Relaxed structures from a DFT study of a neutral N atom on C's site in H-covered 3C-SiC(001)-2×1

They can include metastable forms and reference structures, such as a clean host or a free molecule. Learned potentials proposed many of the starting structures, and made any amorphous part.

A slab (C111H32NSi112, net moment 1 μB), relaxed in r2SCAN+rVV10 with the first 48 atoms held:
256
Lattice="12.311 0 0 0 12.311 0 0 0 30" pbc="T T F"
H 0.355 1.539 6
H 2.723 1.539 6
H 6.511 1.539 6
H 8.878 1.539 6
H 0.355 4.617 6
H 2.723 4.617 6
H 6.511 4.617 6
H 8.878 4.617 6
H 0.355 7.694 6
H 2.723 7.694 6
H 6.511 7.694 6
H 8.878 7.694 6
H 0.355 10.772 6
H 2.723 10.772 6
H 6.511 10.772 6
H 8.878 10.772 6
C 0.739 1.539 7.01
C 2.339 1.539 7.01
C 6.894 1.539 7.01
C 8.494 1.539 7.01
C 0.739 4.617 7.01
C 2.339 4.617 7.01
C 6.894 4.617 7.01
C 8.494 4.617 7.01
C 0.739 7.694 7.01
C 2.339 7.694 7.01
C 6.894 7.694 7.01
C 8.494 7.694 7.01
C 0.739 10.772 7.01
C 2.339 10.772 7.01
C 6.894 10.772 7.01
C 8.494 10.772 7.01
Si 0 0 7.913
Si 3.078 0 7.913
Si 6.156 0 7.913
Si 9.233 0 7.913
Si 0 3.078 7.913
Si 3.078 3.078 7.913
Si 6.156 3.078 7.913
Si 9.233 3.078 7.913
Si 0 6.156 7.913
Si 3.078 6.156 7.913
Si 6.156 6.156 7.913
Si 9.233 6.156 7.913
Si 0 9.233 7.913
Si 3.078 9.233 7.913
Si 6.156 9.233 7.913
Si 9.233 9.233 7.913
C 4.617 0 8.926
C 10.772 0 8.926
C 4.617 3.078 8.926
C 10.772 3.078 8.926
C 4.617 6.156 8.926
C 10.772 6.156 8.926
C 4.617 9.233 8.926
C 10.772 9.233 8.926
C 1.539 0 9.146
C 7.694 0 9.146
C 1.539 3.078 9.146
C 7.694 3.078 9.146
C 1.539 6.156 9.146
C 7.694 6.156 9.146
C 1.539 9.233 9.146
C 7.694 9.233 9.146
Si 4.617 1.539 10.097
Si 10.773 1.539 10.097
Si 4.616 4.617 10.097
Si 10.772 4.617 10.097
Si 4.617 7.695 10.097
Si 10.773 7.695 10.097
Si 4.616 10.772 10.097
Si 10.772 10.772 10.098
Si 1.539 1.539 10.155
Si 7.694 1.539 10.155
Si 1.539 4.617 10.155
Si 7.695 4.617 10.155
Si 1.539 7.695 10.155
Si 7.694 7.695 10.155
Si 1.539 10.772 10.155
Si 7.695 10.772 10.155
C 3.108 1.539 11.212
C 6.126 1.539 11.21
C 9.263 1.539 11.212
C 12.281 1.539 11.211
C 3.108 4.617 11.211
C 6.126 4.617 11.212
C 9.264 4.617 11.211
C 12.281 4.617 11.212
C 3.108 7.695 11.212
C 6.125 7.695 11.21
C 9.263 7.695 11.212
C 12.281 7.695 11.211
C 3.107 10.772 11.211
C 6.125 10.772 11.212
C 9.263 10.772 11.211
C 12.281 10.772 11.213
Si 6.134 0.001 12.297
Si 12.289 0.001 12.298
Si 3.099 3.079 12.296
Si 6.134 3.076 12.296
Si 9.255 3.079 12.296
Si 12.29 3.076 12.297
Si 3.099 6.155 12.296
Si 6.134 6.157 12.296
Si 9.255 6.154 12.296
Si 12.29 6.157 12.297
Si 3.098 9.235 12.297
Si 6.134 9.232 12.297
Si 9.255 9.235 12.297
Si 12.289 9.232 12.298
Si 3.098 12.309 12.297
Si 9.255 12.31 12.297
C 1.539 0 13.371
C 4.616 0 13.403
C 7.694 0 13.37
C 10.772 0 13.404
C 1.539 3.077 13.37
C 4.617 3.077 13.402
C 7.695 3.077 13.369
C 10.773 3.077 13.404
C 1.539 6.156 13.37
C 4.617 6.156 13.402
C 7.695 6.156 13.369
C 10.773 6.156 13.404
C 1.539 9.233 13.371
C 4.616 9.234 13.403
C 7.694 9.234 13.37
C 10.772 9.233 13.404
Si 1.538 1.539 14.467
Si 4.618 1.538 14.475
Si 7.693 1.538 14.464
Si 10.775 1.539 14.478
Si 1.541 4.617 14.464
Si 4.614 4.617 14.471
Si 7.698 4.617 14.461
Si 10.774 4.617 14.475
Si 1.538 7.694 14.467
Si 4.618 7.695 14.475
Si 7.693 7.695 14.464
Si 10.775 7.695 14.478
Si 1.538 10.772 14.467
Si 4.614 10.772 14.477
Si 7.695 10.772 14.466
Si 10.77 10.772 14.478
C -0.001 1.539 15.564
C 3.082 1.539 15.564
C 6.153 1.537 15.56
C 9.234 1.538 15.563
C 0 4.617 15.562
C 3.082 4.617 15.56
C 6.153 4.617 15.557
C 9.236 4.617 15.559
C -0.001 7.694 15.564
C 3.083 7.694 15.564
C 6.153 7.696 15.56
C 9.234 7.696 15.563
C 3.079 10.772 15.562
C 6.151 10.772 15.562
C 9.233 10.772 15.563
C 12.306 10.772 15.564
Si 6.142 0.001 16.645
Si 12.298 0.001 16.647
Si 3.087 3.082 16.641
Si 6.146 3.073 16.631
Si 9.251 3.08 16.637
Si 12.305 3.076 16.645
Si 3.087 6.151 16.641
Si 6.146 6.16 16.631
Si 9.251 6.153 16.637
Si 12.305 6.157 16.645
Si 3.085 9.237 16.645
Si 6.142 9.232 16.645
Si 9.243 9.237 16.647
Si 12.298 9.232 16.648
Si 3.085 12.308 16.645
Si 9.243 12.308 16.647
C 1.537 0 17.711
C 1.546 3.079 17.714
C 7.69 3.078 17.705
C 1.546 6.154 17.714
C 7.69 6.156 17.706
C 1.537 9.233 17.711
C 7.691 9.235 17.712
C 7.691 12.309 17.712
C 4.614 -0.001 17.762
C 10.768 0 17.766
C 4.627 3.08 17.764
C 10.774 3.077 17.76
C 4.627 6.153 17.764
C 10.774 6.156 17.76
C 4.614 9.234 17.762
C 10.768 9.233 17.766
Si 7.744 4.617 18.721
Si 1.534 1.537 18.774
Si 7.691 1.535 18.764
Si 1.556 4.617 18.776
Si 4.598 4.617 18.827
Si 1.534 7.696 18.774
Si 7.691 7.698 18.765
Si 1.537 10.772 18.775
Si 7.694 10.772 18.779
Si 4.606 1.533 18.861
Si 10.774 1.539 18.866
Si 10.787 4.617 18.852
Si 4.606 7.701 18.861
Si 10.773 7.695 18.867
Si 4.608 10.772 18.869
Si 10.769 10.772 18.871
N 6.209 4.616 19.819
C 0.017 1.539 19.915
C 3.056 1.537 19.912
C 9.205 1.542 19.911
C 6.165 1.558 19.903
C 0.029 4.617 19.907
C 3.099 4.617 19.937
C 9.212 4.617 19.899
C 0.017 7.694 19.914
C 3.056 7.696 19.912
C 6.165 7.675 19.903
C 9.206 7.691 19.911
C 0.017 10.772 19.914
C 3.054 10.772 19.915
C 6.168 10.772 19.916
C 9.21 10.772 19.921
Si 0.345 -0.001 20.948
Si 6.499 0.009 20.949
Si 8.879 0.002 20.948
Si 0.348 3.078 20.943
Si 6.504 3.1 20.882
Si 8.878 3.085 20.924
Si 6.505 6.133 20.882
Si 8.878 6.149 20.924
Si 0.348 6.156 20.943
Si 0.345 9.234 20.948
Si 2.725 9.236 20.949
Si 6.499 9.224 20.949
Si 8.879 9.232 20.948
Si 2.725 12.308 20.949
Si 2.729 3.068 20.955
Si 2.729 6.165 20.955
H 5.674 3.31 22.089
H 5.675 5.923 22.089
H 5.779 0.021 22.249
H 11.936 3.087 22.243
H 11.936 6.146 22.243
H 5.779 9.211 22.249
H 3.439 0.002 22.252
H 9.584 0.016 22.256
H 11.941 0.001 22.252
H 3.423 3.053 22.269
H 9.526 3.102 22.26
H 9.526 6.132 22.26
H 3.423 6.181 22.269
H 3.439 9.231 22.252
H 9.584 9.217 22.256
H 11.941 9.232 22.251

A slab (C111H32NSi112, net moment 1 μB), relaxed in r2SCAN+rVV10 with the first 48 atoms held:
256
Lattice="12.311 0 0 0 12.311 0 0 0 30" pbc="T T F"
H 0.355 1.539 6
H 2.723 1.539 6
H 6.511 1.539 6
H 8.878 1.539 6
H 0.355 4.617 6
H 2.723 4.617 6
H 6.511 4.617 6
H 8.878 4.617 6
H 0.355 7.694 6
H 2.723 7.694 6
H 6.511 7.694 6
H 8.878 7.694 6
H 0.355 10.772 6
H 2.723 10.772 6
H 6.511 10.772 6
H 8.878 10.772 6
C 0.739 1.539 7.01
C 2.339 1.539 7.01
C 6.894 1.539 7.01
C 8.494 1.539 7.01
C 0.739 4.617 7.01
C 2.339 4.617 7.01
C 6.894 4.617 7.01
C 8.494 4.617 7.01
C 0.739 7.694 7.01
C 2.339 7.694 7.01
C 6.894 7.694 7.01
C 8.494 7.694 7.01
C 0.739 10.772 7.01
C 2.339 10.772 7.01
C 6.894 10.772 7.01
C 8.494 10.772 7.01
Si 0 0 7.913
Si 3.078 0 7.913
Si 6.156 0 7.913
Si 9.233 0 7.913
Si 0 3.078 7.913
Si 3.078 3.078 7.913
Si 6.156 3.078 7.913
Si 9.233 3.078 7.913
Si 0 6.156 7.913
Si 3.078 6.156 7.913
Si 6.156 6.156 7.913
Si 9.233 6.156 7.913
Si 0 9.233 7.913
Si 3.078 9.233 7.913
Si 6.156 9.233 7.913
Si 9.233 9.233 7.913
C 4.617 0 8.927
C 10.772 0 8.928
C 4.617 3.078 8.927
C 10.772 3.078 8.927
C 4.617 6.156 8.927
C 10.772 6.156 8.927
C 4.617 9.233 8.927
C 10.772 9.233 8.927
C 1.539 0 9.146
C 7.694 0 9.146
C 1.539 3.078 9.147
C 7.694 3.078 9.147
C 1.539 6.156 9.145
C 7.694 6.156 9.145
C 1.539 9.233 9.147
C 7.694 9.233 9.147
Si 4.617 1.541 10.099
Si 10.772 1.542 10.1
Si 4.617 4.614 10.098
Si 10.772 4.615 10.099
Si 4.617 7.697 10.098
Si 10.772 7.696 10.099
Si 4.617 10.77 10.099
Si 10.772 10.769 10.1
Si 1.539 1.538 10.156
Si 7.694 1.538 10.156
Si 1.539 4.618 10.155
Si 7.695 4.618 10.155
Si 1.539 7.693 10.155
Si 7.695 7.693 10.155
Si 1.539 10.773 10.156
Si 7.694 10.773 10.156
C 3.107 1.539 11.213
C 6.126 1.539 11.213
C 9.262 1.539 11.214
C 12.283 1.539 11.214
C 3.107 4.617 11.212
C 6.126 4.617 11.212
C 9.262 4.617 11.213
C 12.282 4.617 11.213
C 3.107 7.694 11.212
C 6.126 7.694 11.212
C 9.262 7.694 11.213
C 12.282 7.694 11.213
C 3.107 10.772 11.213
C 6.126 10.772 11.213
C 9.262 10.772 11.214
C 12.283 10.772 11.214
Si 3.097 0 12.297
Si 6.136 0 12.297
Si 9.253 0 12.297
Si 12.292 0 12.297
Si 3.1 3.078 12.295
Si 6.133 3.078 12.295
Si 9.255 3.079 12.297
Si 12.289 3.079 12.297
Si 3.097 6.156 12.293
Si 6.137 6.156 12.293
Si 9.253 6.156 12.296
Si 12.291 6.156 12.296
Si 3.1 9.233 12.295
Si 6.133 9.233 12.295
Si 9.255 9.232 12.297
Si 12.289 9.232 12.297
C 1.539 0 13.372
C 4.617 0 13.405
C 7.694 0 13.372
C 10.772 0 13.404
C 1.542 3.08 13.376
C 4.617 3.078 13.404
C 7.691 3.08 13.376
C 10.772 3.078 13.404
C 1.541 6.156 13.372
C 4.617 6.156 13.404
C 7.692 6.156 13.372
C 10.772 6.156 13.405
C 1.542 9.231 13.376
C 4.617 9.233 13.404
C 7.691 9.231 13.376
C 10.772 9.233 13.403
Si 1.538 1.536 14.468
Si 4.617 1.541 14.477
Si 7.696 1.536 14.468
Si 10.772 1.54 14.477
Si 1.537 4.623 14.469
Si 4.617 4.613 14.471
Si 7.696 4.623 14.469
Si 10.772 4.613 14.476
Si 1.537 7.688 14.469
Si 4.617 7.698 14.471
Si 7.696 7.688 14.469
Si 10.772 7.698 14.476
Si 1.538 10.775 14.468
Si 4.617 10.77 14.477
Si 7.696 10.775 14.468
Si 10.772 10.771 14.477
C 3.081 1.539 15.563
C 6.152 1.539 15.563
C 9.236 1.538 15.562
C 12.308 1.538 15.562
C 3.092 4.621 15.574
C 6.141 4.621 15.574
C 9.235 4.616 15.563
C 12.309 4.616 15.563
C 3.092 7.69 15.574
C 6.141 7.69 15.574
C 9.235 7.695 15.563
C 12.309 7.695 15.563
C 3.081 10.771 15.563
C 6.152 10.772 15.563
C 9.236 10.773 15.562
C 12.308 10.773 15.562
Si 3.084 0 16.644
Si 6.149 0 16.644
Si 9.244 0 16.645
Si 12.3 0 16.645
Si 3.088 3.073 16.644
Si 6.146 3.073 16.644
Si 9.25 3.075 16.644
Si 12.295 3.075 16.644
Si 3.062 6.156 16.625
Si 6.171 6.156 16.625
Si 9.242 6.156 16.638
Si 12.302 6.156 16.638
Si 3.088 9.238 16.644
Si 6.146 9.238 16.644
Si 9.25 9.236 16.644
Si 12.295 9.236 16.644
C 1.538 0 17.711
C 7.695 0 17.711
C 1.538 3.077 17.708
C 7.695 3.077 17.708
C 1.553 6.155 17.71
C 7.68 6.156 17.71
C 1.538 9.234 17.708
C 7.695 9.234 17.708
C 4.617 0 17.759
C 10.772 0 17.765
C 4.617 3.093 17.759
C 10.772 3.077 17.765
N 4.617 6.156 17.756
C 10.772 6.156 17.76
C 4.617 9.218 17.759
C 10.772 9.234 17.765
Si 1.537 1.536 18.774
Si 7.696 1.536 18.774
Si 1.533 4.615 18.768
Si 7.7 4.615 18.768
Si 1.533 7.696 18.768
Si 7.7 7.696 18.768
Si 1.537 10.775 18.774
Si 7.696 10.775 18.774
Si 4.617 1.538 18.87
Si 10.772 1.539 18.871
Si 4.617 4.595 18.875
Si 10.772 4.615 18.864
Si 4.617 7.717 18.875
Si 10.772 7.696 18.864
Si 4.617 10.773 18.87
Si 10.772 10.772 18.871
C 0.021 1.54 19.916
C 3.059 1.54 19.91
C 6.174 1.54 19.91
C 9.212 1.54 19.916
C 0.021 4.619 19.908
C 3.063 4.631 19.89
C 6.17 4.631 19.89
C 9.212 4.619 19.908
C 0.021 7.692 19.908
C 3.063 7.68 19.89
C 6.17 7.68 19.89
C 9.212 7.692 19.908
C 0.021 10.771 19.916
C 3.059 10.771 19.91
C 6.174 10.771 19.91
C 9.212 10.771 19.916
Si 2.73 0 20.948
Si 6.503 0 20.948
Si 0.354 3.082 20.943
Si 2.737 3.083 20.934
Si 6.496 3.083 20.934
Si 8.879 3.082 20.943
Si 0.35 6.155 20.943
Si 2.727 6.155 20.944
Si 6.506 6.155 20.944
Si 8.884 6.155 20.943
Si 0.354 9.23 20.943
Si 2.737 9.228 20.935
Si 6.496 9.228 20.935
Si 8.88 9.23 20.943
Si 0.35 0 20.951
Si 8.883 0 20.951
H 3.45 0 22.248
H 5.783 0 22.248
H 3.455 3.105 22.234
H 5.779 3.105 22.234
H 3.462 6.156 22.234
H 5.771 6.156 22.234
H 9.594 6.155 22.248
H 11.95 6.155 22.248
H 3.455 9.206 22.234
H 5.778 9.206 22.234
H 9.595 0 22.255
H 11.949 0 22.255
H 9.576 3.09 22.255
H 11.968 3.09 22.255
H 9.577 9.221 22.255
H 11.967 9.221 22.255

A slab (C111H32NSi112, net moment 1 μB), relaxed in r2SCAN+rVV10 with the first 48 atoms held:
256
Lattice="12.311 0 0 0 12.311 0 0 0 30" pbc="T T F"
H 0.355 1.539 6
H 2.723 1.539 6
H 6.511 1.539 6
H 8.878 1.539 6
H 0.355 4.617 6
H 2.723 4.617 6
H 6.511 4.617 6
H 8.878 4.617 6
H 0.355 7.694 6
H 2.723 7.694 6
H 6.511 7.694 6
H 8.878 7.694 6
H 0.355 10.772 6
H 2.723 10.772 6
H 6.511 10.772 6
H 8.878 10.772 6
C 0.739 1.539 7.01
C 2.339 1.539 7.01
C 6.894 1.539 7.01
C 8.494 1.539 7.01
C 0.739 4.617 7.01
C 2.339 4.617 7.01
C 6.894 4.617 7.01
C 8.494 4.617 7.01
C 0.739 7.694 7.01
C 2.339 7.694 7.01
C 6.894 7.694 7.01
C 8.494 7.694 7.01
C 0.739 10.772 7.01
C 2.339 10.772 7.01
C 6.894 10.772 7.01
C 8.494 10.772 7.01
Si 0 0 7.913
Si 3.078 0 7.913
Si 6.156 0 7.913
Si 9.233 0 7.913
Si 0 3.078 7.913
Si 3.078 3.078 7.913
Si 6.156 3.078 7.913
Si 9.233 3.078 7.913
Si 0 6.156 7.913
Si 3.078 6.156 7.913
Si 6.156 6.156 7.913
Si 9.233 6.156 7.913
Si 0 9.233 7.913
Si 3.078 9.233 7.913
Si 6.156 9.233 7.913
Si 9.233 9.233 7.913
C 4.617 0 8.927
C 10.772 0 8.927
C 4.617 3.078 8.927
C 10.772 3.078 8.927
C 4.617 6.156 8.927
C 10.772 6.156 8.927
C 4.617 9.233 8.927
C 10.772 9.233 8.927
C 1.539 0 9.149
C 7.694 0 9.148
C 1.539 3.078 9.146
C 7.694 3.078 9.145
C 1.539 6.156 9.148
C 7.694 6.156 9.147
C 1.539 9.233 9.146
C 7.694 9.233 9.145
Si 4.617 1.537 10.099
Si 10.772 1.537 10.099
Si 4.617 4.619 10.098
Si 10.772 4.619 10.098
Si 4.617 7.692 10.098
Si 10.772 7.692 10.098
Si 4.617 10.774 10.099
Si 10.772 10.774 10.099
Si 1.539 1.541 10.157
Si 7.694 1.54 10.156
Si 1.539 4.615 10.156
Si 7.694 4.615 10.155
Si 1.539 7.696 10.156
Si 7.694 7.696 10.155
Si 1.539 10.77 10.157
Si 7.694 10.771 10.156
C 3.108 1.54 11.214
C 6.126 1.54 11.213
C 9.263 1.54 11.213
C 12.28 1.54 11.214
C 3.108 4.616 11.213
C 6.126 4.616 11.212
C 9.263 4.616 11.212
C 12.281 4.616 11.213
C 3.108 7.695 11.213
C 6.126 7.695 11.212
C 9.263 7.695 11.212
C 12.281 7.695 11.213
C 3.108 10.771 11.214
C 6.126 10.771 11.213
C 9.263 10.771 11.213
C 12.28 10.771 11.214
Si 3.1 0 12.296
Si 6.133 0 12.296
Si 9.256 0 12.296
Si 12.289 0 12.296
Si 3.098 3.079 12.298
Si 6.136 3.078 12.296
Si 9.253 3.078 12.296
Si 12.291 3.079 12.298
Si 3.1 6.156 12.295
Si 6.133 6.156 12.292
Si 9.256 6.156 12.292
Si 12.289 6.156 12.295
Si 3.098 9.232 12.298
Si 6.136 9.233 12.296
Si 9.253 9.233 12.296
Si 12.291 9.232 12.298
C 1.539 0 13.369
C 4.617 0 13.403
C 7.694 0 13.371
C 10.772 0 13.403
C 1.539 3.078 13.371
C 4.62 3.08 13.409
C 7.694 3.079 13.372
C 10.768 3.08 13.409
C 1.539 6.156 13.37
C 4.619 6.156 13.403
C 7.694 6.156 13.37
C 10.77 6.156 13.403
C 1.539 9.233 13.371
C 4.62 9.231 13.409
C 7.694 9.232 13.372
C 10.768 9.231 13.409
Si 1.539 1.54 14.466
Si 4.615 1.536 14.477
Si 7.694 1.541 14.467
Si 10.773 1.536 14.477
Si 1.539 4.613 14.465
Si 4.615 4.623 14.478
Si 7.694 4.614 14.46
Si 10.774 4.623 14.478
Si 1.539 7.698 14.465
Si 4.615 7.688 14.478
Si 7.694 7.697 14.46
Si 10.774 7.688 14.478
Si 1.539 10.771 14.466
Si 4.615 10.776 14.477
Si 7.694 10.77 14.467
Si 10.773 10.776 14.477
C 3.08 1.538 15.561
C 6.153 1.539 15.562
C 9.236 1.539 15.562
C 12.309 1.538 15.561
C 3.081 4.616 15.562
C 6.165 4.623 15.573
C 9.224 4.623 15.573
C 12.308 4.616 15.562
C 3.081 7.695 15.562
C 6.165 7.688 15.573
C 9.224 7.688 15.573
C 12.308 7.695 15.562
C 3.08 10.773 15.561
C 6.153 10.772 15.562
C 9.236 10.772 15.562
C 12.309 10.773 15.561
Si 3.09 0 16.644
Si 6.139 0 16.645
Si 9.25 0 16.645
Si 12.299 0 16.644
Si 3.084 3.075 16.642
Si 6.142 3.072 16.642
Si 9.247 3.072 16.642
Si 12.305 3.075 16.642
Si 3.089 6.156 16.637
Si 6.115 6.155 16.626
Si 9.274 6.155 16.626
Si 12.3 6.156 16.637
Si 3.084 9.236 16.642
Si 6.142 9.239 16.642
Si 9.247 9.239 16.642
Si 12.305 9.236 16.642
C 1.539 0 17.71
C 7.694 0 17.708
C 1.539 3.077 17.711
C 7.694 3.092 17.701
C 1.539 6.156 17.71
N 7.694 6.155 17.702
C 1.539 9.234 17.711
C 7.694 9.219 17.701
C 4.616 0 17.763
C 10.773 0 17.763
C 4.616 3.077 17.758
C 10.773 3.077 17.758
C 4.629 6.156 17.762
C 10.759 6.156 17.762
C 4.616 9.234 17.758
C 10.773 9.234 17.758
Si 1.539 1.539 18.775
Si 7.694 1.542 18.774
Si 1.539 4.613 18.774
Si 7.694 4.6 18.771
Si 1.539 7.698 18.773
Si 7.694 7.712 18.771
Si 1.539 10.772 18.775
Si 7.694 10.77 18.774
Si 4.612 1.537 18.867
Si 10.776 1.536 18.867
Si 4.609 4.614 18.86
Si 10.779 4.614 18.86
Si 4.609 7.697 18.86
Si 10.779 7.697 18.86
Si 4.612 10.775 18.866
Si 10.776 10.775 18.866
C 0.02 1.539 19.913
C 3.058 1.539 19.913
C 6.174 1.542 19.909
C 9.215 1.542 19.909
C 0.017 4.617 19.911
C 3.06 4.617 19.911
C 6.183 4.634 19.882
C 9.205 4.634 19.881
C 0.017 7.694 19.911
C 3.06 7.694 19.911
C 6.183 7.678 19.882
C 9.206 7.678 19.882
C 0.02 10.772 19.913
C 3.058 10.772 19.913
C 6.174 10.769 19.909
C 9.215 10.769 19.909
Si 0.348 0 20.948
Si 2.729 0 20.948
Si 6.504 0 20.944
Si 8.885 0 20.944
Si 0.349 3.077 20.947
Si 2.729 3.077 20.947
Si 6.507 3.087 20.927
Si 8.882 3.087 20.927
Si 0.349 6.156 20.946
Si 2.729 6.156 20.946
Si 6.504 6.156 20.94
Si 8.885 6.156 20.94
Si 0.349 9.234 20.947
Si 2.729 9.234 20.947
Si 6.507 9.224 20.927
Si 8.882 9.224 20.927
H 5.794 0 22.249
H 9.595 0 22.249
H 5.78 3.134 22.221
H 9.608 3.134 22.221
H 5.771 6.156 22.23
H 9.618 6.155 22.23
H 3.445 9.232 22.25
H 5.779 9.178 22.221
H 9.61 9.179 22.221
H 3.441 0 22.253
H 11.948 0 22.253
H 3.444 3.08 22.25
H 11.945 3.08 22.25
H 3.435 6.156 22.253
H 11.953 6.156 22.253
H 11.945 9.232 22.25
